First-principles data

## ordered Hf0.5Ti0.5O2 (space group No. 119), biaxially strained by -0.8% in the (001) plane
GGA-PBE results
energy relative to the unstrained cell: 1.371 meV/atom
mean in-plane stress, positive in tension: -2.147 GPa

## ordered CuS0.6Se0.4 (space group No. 160)
MACE-MPA-0 (machine-learned potential) results
elastic constant C44: 16.83 GPa